At the DD-RSH-CAM level, C in an interstitial position (C_i) in hexagonal MoTe2 (remark: a lower state may be missing; a charge may not be stable; this method missed its lab check) shows a highest stable charge of 2 e.